Calculated properties

Crystal  Space group  Case  Functional  Remark  Result
rhombohedral GeCSi6  No. 146  substitutional gallium on the germanium site (GaGe), substitution level 1/4  LDA  doubtful: it includes the strain energy of another functional's geometry  substitution energy 0.0 eV
vacancy-ordered double perovskite Rb2SnBr6  Fm-3m  (111) surface, 6.1 Å film  PBE0@PBE  -  electron affinity 4.0 eV
NbTa2P3  -  (10-10) surface slab, t_film ≈ 10 Å, surface ∥ parent {11-20}_hex  r2SCAN+rVV10  -  DOS near E_F (about ±0.2 eV) 0.390 states/eV per atom
Y2Al5In  I4/mmm  -  PBE  -  atomic volume 20 Å³/atom
Ga4PAs3  R3m  neutral P vacancy, 32-atom cell, from the pure elements  PET-OMat-S (machine-learned potential)  -  defect formation enthalpy ΔH_f 3.0 eV
monoclinic Ge3SSeTe  No. 8  (010) surface plane, 4.0 Å thick layer  LAK  -  ionization potential (IP) 5.2 eV
trigonal ZrAsBr  No. 156  freestanding sheet, 2 ML  PBE+D3(BJ)  doubtful  electron affinity 5.0 eV
orthorhombic Al2MnTe4  No. 42  substitutional gallium on the manganese site (GaMn), substitution level 1/4  LDA  doubtful: the moment doesn't fit the electron count, so bands are partly filled on this k-mesh  total magnetic moment per cell 4.752 μB; largest atomic spin magnetic moment 4.505 μB
monoclinic Al4GaAs5  No. 8  (010) surface plane, 8.0 Å thick layer  HSE06@PBE  -  calculated band gap E_g 1.9 eV
orthorhombic Ga3InN2As2  No. 42  -  PET-OMat-S (machine-learned potential)  -  v_L (polycrystal) 4.978 km s⁻¹; v_t (polycrystal) 2.701 km s⁻¹; Debye characteristic temperature from elastic data 340.6 K
rhombohedral GeSb2Te4  No. 160  freestanding sheet, 2 ML  LDA  -  cleavage energy 0.4 J/m2
Bi2Te3  -  neutral bismuth-on-tellurium antisite defect (BiTe) (6-fold site) in a sheet, 35-atom supercell  HSE06  -  calculated widest band gap in the vicinity of the Fermi level 0.727 eV; calculated E_LUMO − E_HOMO 0.288 eV; largest atomic spin magnetic moment 0.237 μB
CrB-type CaSi  -  (001) surface plane, 7.7 Å thick layer  RPBE  -  DOS near E_F (about ±0.2 eV) 0.487 states/eV per atom
orthorhombic TiHfC  No. 65  substitutional zirconium on the titanium site (ZrTi), substitution level 1/8  r2SCAN  -  a 7.163 Å; b-axis lattice constant 7.663 Å; unit-cell parameter c 3.269 Å; doped-site bond distance d_avg, averaged over the 3 nearest neighbours 2.265 Å; atomic volume change ΔΩ/Ω_0 1.859 %
Fe2MgO3  -  (001) surface slab, about 13 Å thick, with nickel in place of the outermost iron  PBEsol  -  calculated band gap E_g 0.0 eV
monoclinic MoW2N3  No. 8  (010) surface plane, 4.3 Å thick layer  PBE  -  workfunction 4.3 eV
orthorhombic Al5P3As2  No. 44  (100) surface plane, 7.9 Å thick layer  RPBE  -  calculated band gap E_g 1.3 eV
Mo2Fe  Fmmm  (001) surface, 19.3 Å film  PW91  -  DOS near E_F (about ±0.2 eV) 0.824 states/eV per atom; spin polarisation near the Fermi level 4.88 %; largest atomic spin magnetic moment 2.336 μB
BaSrF4  Pmn21  (100) surface, 6.0 Å film  HSE06@PBE  -  calculated smallest valence-to-conduction band gap at the same k-point 7.849 eV
orthorhombic NbTa2CN2  No. 38  (010) surface plane, 13.7 Å thick layer  PBEsol  -  E_surf 3.6 J/m2
In2Al3P4As  R3m  (11-20) surface, 6.0 Å film  PBEsol  -  mean nearest-neighbour (NN) spacing 2.388 Å; film thickness (nucleus to nucleus) 4.633 Å; shortest interatomic distance 2.319 Å
SiP  -  neutral vacancy on the phosphorus sublattice (VP) (site 2 of 3) in a sheet, 36-atom supercell  LAK  doubtful  workfunction 5.5 eV
rhombohedral Zr3C2  No. 167  -  PBEsol  -  formation energy from the elements -0.7 eV atom⁻¹
orthorhombic Al6TaTi  No. 65  neutral vacancy on the aluminum sublattice (VAl) (site 2 of 3), 32-atom supercell at +1.5% (001) epitaxial strain ({110} in tetragonal indexing), pure-element chemical potentials  PET-OMAD-S (machine-learned potential)  -  defect formation enthalpy ΔH_f 2.3 eV
rhombohedral Hg2Mg2S3Se  No. 160  (11-20) surface plane, 10.5 Å thick layer  PBE+D3(BJ)  doubtful: it includes the strain energy of another functional's geometry  E_surf 0.5 J/m2
orthorhombic Mn2LiNaS4  No. 25  -  PBEsol  not the ground state  largest atomic spin magnetic moment 3.391 μB
rutile GeO2  P42/mnm  Al substituting for Ge, 1 in 8  MACE-MPA-0+D3(BJ) (machine-learned potential)  -  substitution energy -2.5 eV
tetragonal In4K  No. 139  (100) surface plane, 9.9 Å thick layer  r2SCAN+D3(BJ)  -  DOS near E_F (about ±0.2 eV) 0.527 states/eV per atom
rhombohedral PbSrTe2  No. 166  -  PBE  -  atomic volume 37 Å³/atom
SnSb2Te4  R-3m  sheet, 1 layer  r2SCAN+rVV10  -  electron affinity 4.2 eV
Pb4SnSe4Te  R3m  -  r2SCAN  doubtful: it includes the strain energy of another functional's geometry  formation energy from the elements -0.6 eV atom⁻¹
rhombohedral Al2AsSb  No. 160  -  PET-OMat-S (machine-learned potential)  without LO-TO splitting  highest-frequency Γ mode without LO–TO splitting 349 cm^-1